Calculated properties

monoclinic ordered Ga0.625Al0.375N (space group Cm), uniaxial strain ∥ [001]: -1.5% | GLLB-SC | electron effective mass m*: 0.25 m₀
ScYGa2N4 (space group R3m) | PBE+rVV10L | electron effective mass m*: 0.32 m₀
w-aluminum nitride | DFT (PBE) | electron effective mass m*: 0.30 m₀
orthorhombic ordered W0.75Mo0.25S2 (space group Imm2), uniaxial strain ∥ [100]: -3% | optB88-vdW (remark: doubtful) | electron effective mass m*: 0.60 m₀
InGaS2 (space group Pmn21) | rSCAN | electron effective mass m*: 0.29 m₀
Pb2O3 (space group P21/c), +3.6% uniaxial strain along [100] | DFT (PBE) | electron effective mass m*: 1.36 m₀
InGaScAlO6 (space group Cm), -1.2% biaxial strain in the (001) plane | BLYP | electron effective mass m*: 0.35 m₀
orthorhombic K2TeOF4 (space group Cmcm) | r2SCAN meta-GGA | electron effective mass m*: 1.60 m₀
trigonal Cd2Mg6S5Se3 (space group P3m1), +1.5% isotropic strain within the (0001) plane | PBE+D3(BJ) | electron effective mass m*: 0.21 m₀
trigonal Ba3Ga3Si2VO14 (space group P321) | DFT-LDA (remark: doubtful) | electron effective mass m*: 1.60 m₀
trigonal Al2BN3 (space group P3m1) | DFT (PBEsol) (remark: doubtful) | electron effective mass m*: 0.67 m₀
γ-tungsten trioxide, -1.6% isotropic strain within the (001) plane | DFT (PBEsol) (remark: doubtful) | electron effective mass m*: 0.42 m₀ [measured: unstrained WO3 (P21/c): electron mass = 0.9 m_e (298 K, approximate value)]
cubic lanthanum aluminate, (001) biaxial strain, ε∥ = +1.6%, ε⊥ = 0 | r2SCAN+D4 | electron effective mass m*: 0.55 m₀
monoclinic Ga2B3N3P2 (space group Cm), at 5 GPa | DFT (PBE) | electron effective mass m*: 0.41 m₀
CdHg5Te6 (space group C2), +3% biaxial strain in the (001) plane, other dimensions held | GLLB-SC | electron effective mass m*: 0.33 m₀
β-GaAlO3 | PW91 | electron effective mass m*: 0.31 m₀